B20 NiSi (P213), (001) surface, 11.2 Å film
functional: GGA-PBEsol
mean distance to the nearest neighbour: 2.310 Å
distance between the film's outermost nuclei: 9.871 Å
shortest distance between two atoms: 2.249 Å

B6N3As2P (P31m), (10-10) slab, slab thickness = 8.9 Å
functional: GGA-PBE
mean distance to the nearest neighbour: 1.623 Å
distance between the film's outermost nuclei: 8.408 Å
shortest distance between two atoms: 1.441 Å

Pd3Zn (P6_3/mmc), (0001) slab, slab thickness = 9.0 Å
functional: GGA-PBE
mean distance to the nearest neighbour: 2.720 Å
distance between the film's outermost nuclei: 6.760 Å
shortest distance between two atoms: 2.707 Å

TiSi, (001) film, about 10 Å thick, with C for the outermost Si
functional: LDA
mean distance to the nearest neighbour: 2.291 Å
height between the outermost atoms: 8.344 Å
distance from a replaced site to the nearest atom of the rest of the film: 2.089 Å

ordered InSbS1.5Te1.5 (Cm), nanosheet, number of layers: 2
functional: PBE+D3(BJ)
mean distance to the nearest neighbour: 2.720 Å
height between the outermost atoms: 16.27 Å
mean spacing of the layers: 9.492 Å

alpha-quartz SiO2 (P3221), (0001) surface, 5.5 Å film
functional: GGA-PBEsol
mean distance to the nearest neighbour: 1.576 Å
distance between the film's outermost nuclei: 4.482 Å
shortest distance between two atoms: 1.521 Å

wurtzite ZnSe (P63mc), (10-10) surface, 3.5 Å film
functional: r²SCAN
mean distance to the nearest neighbour: 2.371 Å
distance between the film's outermost nuclei: 1.629 Å
shortest distance between two atoms: 2.371 Å

TiWTaC3 (P3m1), (11-20) slab, slab thickness = 7.7 Å
functional: GGA-PBEsol
mean distance to the nearest neighbour: 2.081 Å
distance between the film's outermost nuclei: 6.364 Å
shortest distance between two atoms: 2.009 Å

HfPtSi (Pnma), (010) surface, 7.7 Å film
functional: GGA-PBEsol
mean distance to the nearest neighbour: 2.506 Å
distance between the film's outermost nuclei: 6.220 Å
shortest distance between two atoms: 2.359 Å

ZrFePdSi2 (I-4m2), (100) slab, slab thickness = 5.8 Å
functional: GGA-PBE
remark: doubtful
mean distance to the nearest neighbour: 2.410 Å
distance between the film's outermost nuclei: 4.396 Å
shortest distance between two atoms: 2.264 Å

GaS (R-3m), nanosheet, number of layers: 3
functional: PBE+D3(BJ)
mean distance to the nearest neighbour: 2.344 Å
height between the outermost atoms: 19.99 Å
mean spacing of the layers: 7.684 Å

CoIrSi4 (P4/mmm), (101) slab, slab thickness = 6.4 Å
functional: GGA-PBE
mean distance to the nearest neighbour: 2.311 Å
distance between the film's outermost nuclei: 4.594 Å
shortest distance between two atoms: 2.251 Å